Calculated properties

Pt2Mo-type VNi2 (Immm) (+1% uniaxial strain along [100]) was studied in MEAM (force field) (remark: doubtful: it relaxed to a cell whose proportions differ from the given one's by over 8%), where its energy relative to the unstrained cell equals 0.756 meV/atom and its uniaxial stress, positive in tension equals 1.920 GPa. Al4Sb3P (Amm2) (Imm2 order) was studied in GGA-PBE (remark: doubtful: it includes the strain energy of another functional's geometry), where its energy relative to the P-43m order equals 9.067 meV/atom. Within WC, tetragonal BaPbNb₂O₆ (P4/mmm) (in the BaPbTi₂O₆ lattice) (remark: doubtful) is found to have a density of states within about 0.2 eV of the Fermi level of 0.260 states/eV per atom. Within GGA-PBE, an ultrathin sheet of HfTeS₂ (remark: doubtful) is found to have a density of states within about 0.2 eV of the Fermi level of 0.051 states/eV per atom.